DFT results

| Compound | Case | Theory | Remark | Transition-state energy (relative to the separated reactants) [eV] | Activation barrier (from the adsorbed state) [eV] | Shift of the transition-state energy by the inhibitor (inhibited less uninhibited surface, each at its best site) [eV] |
|---|---|---|---|---|---|---|
| amorphous SiO2 with 4.1 OH per nm² | reaction O-H* + Mo(cht)(CO)3 → O-Mo(CO)3(cht·H)* (Mo(cht)(CO)3 = tricarbonyl(cycloheptatriene)molybdenum) at a full inhibitor layer of trimethoxy(propyl)silane (bound by Si(nPr)(OMe)3 + H* → SiC5H13O2* + CH4O; 2.8 per nm²), 1.45 nm² cell | optB88-vdW//r²SCAN+rVV10 | not checked against measurements; from a constrained structure, not a true saddle; one patch of a glass that a learned potential made; the slab has a lower form | 2.06 | 2.85 | 2.31 |